Calculations on the reaction [C5H7O2]* + Mo(C6H6)2 → [C5H7O2]Mo(C6H6)* + C6H6 at a full inhibitor layer of acetylacetone (enol) (bound by Hacac → C5H7O2* + ½ H2; 3.4 per nm²) on clean TiN(100) (slab cell with a surface area of 1.78 nm²) with r2SCAN+rVV10 (remark: not checked against measurements; a higher saddle may lie on the way; a spectator ligand has slipped on or left its metal; a structure isn't fully relaxed; an unconfirmed saddle) yield an apparent activation energy relative to the separated reactants of 3.43 eV. Calculations on an H atom (of a hydroxyl; nearest O at 1.008 and 1.60 Å; its O has In at 2.13 Å (which has 6 O), In at 2.25 Å (6 O), In at 2.34 Å (6 O)) at interstitial H (charge +1; as a hydroxyl; nearest metals Zn at 2.2 Å, In at 2.6 Å, In at 2.7 Å, In at 2.8 Å and In at 2.9 Å) in amorphous In-Ga-Zn oxide (In:Ga:Zn = 10:1:1) with LAK on r2SCAN geometries (remark: such values missed their lab check, which had only other elements; a learned potential made the glass) yield a ²H QCC (C_Q) of 0.168 MHz and an EFG tensor asymmetry of 0.09.